| Compound | Space group | Theory | Result |
|---|---|---|---|
| CaCuIn2 | Cmcm | r2SCAN | plasma energy ħω_p 4.5 eV; RMS Fermi speed 0.78 ×10⁶ m/s; total density of states at E_F (spin up + spin down) 0.29 per eV per atom; λ 0.26; transport electron-phonon coupling constant 0.26; phonon energy at 50% of the integrated transport EPC strength λ_tr 11 meV |
| ErRh2Si2 | I4/mmm | r2SCAN | plasma energy ħω_p 4.4 eV; RMS Fermi speed 0.52 ×10⁶ m/s; total density of states at E_F (spin up + spin down) 0.44 per eV per atom; λ 0.34; transport electron-phonon coupling constant 0.34; phonon energy at 50% of the integrated transport EPC strength λ_tr 18 meV |
| Sc3Ge2 | P4/mbm | r2SCAN | plasma energy ħω_p 3.1 eV; RMS Fermi speed 0.29 ×10⁶ m/s; total density of states at E_F (spin up + spin down) 0.87 per eV per atom; λ 0.50; transport electron-phonon coupling constant 0.56; phonon energy at 50% of the integrated transport EPC strength λ_tr 20 meV |
| Sc5As4S | Immm | r2SCAN | ħω_p,a 3.5 eV; plasma energy ħω_p in the b direction 3.6 eV; ħω_p,c 3.4 eV |
| Ir4SiP | P4/mmm | r2SCAN | ħω_p,a 8.5 eV; ħω_p,c 8.4 eV |
| YGe2 | Cmmm | r2SCAN | plasma energy ħω_p 3.6 eV; RMS Fermi speed 0.63 ×10⁶ m/s; total density of states at E_F (spin up + spin down) 0.27 per eV per atom; λ 0.60; transport electron-phonon coupling constant 0.66; phonon energy at 50% of the integrated transport EPC strength λ_tr 9.8 meV |
| Ag3Sn | Imm2 | PBEsol + SOC | plasma energy ħω_p 7.2 eV; RMS Fermi speed 1.15 ×10⁶ m/s; total density of states at E_F (spin up + spin down) 0.27 per eV per atom; λ 0.33; transport electron-phonon coupling constant 0.34; phonon energy at 50% of the integrated transport EPC strength λ_tr 8.9 meV |
| Ag3BiSe4 | I-42m | PBEsol + SOC | ħω_p,a 2.5 eV; ħω_p,c 2.1 eV |
| TaIrGa | P-62m | PBEsol + SOC | plasma energy ħω_p 3.2 eV; RMS Fermi speed 0.40 ×10⁶ m/s; Allen–Dynes logarithmically averaged phonon energy 15 meV; root-mean-square phonon energy ħω_2 weighted by electron–phonon coupling 17 meV; λ⟨(ħω)²⟩ 130 meV²; median phonon energy weighted by α²F(ω)/ω 15 meV |
| Zr5SiSb3 | P63/mcm | r2SCAN | ħω_p,a 2.3 eV; ħω_p,c 3.1 eV |
| scandium trialuminide | P63/mmc | r2SCAN | plasma energy ħω_p 5.0 eV; RMS Fermi speed 0.63 ×10⁶ m/s; total density of states at E_F (spin up + spin down) 0.42 per eV per atom; λ 0.40; transport electron-phonon coupling constant 0.40; phonon energy at 50% of the integrated transport EPC strength λ_tr 26 meV |
| Rh6SnSb | Fm-3m | r2SCAN | plasma energy ħω_p 3.8 eV; RMS Fermi speed 0.32 ×10⁶ m/s; Allen–Dynes logarithmically averaged phonon energy 16 meV; root-mean-square phonon energy ħω_2 weighted by electron–phonon coupling 17 meV; λ⟨(ħω)²⟩ 140 meV²; median phonon energy weighted by α²F(ω)/ω 16 meV |